Simulation summary

- cubic K2SiF6 [No. 225]: r2SCAN (remark: doubtful) hole mass (harmonic mean over directions) 5.448 m_e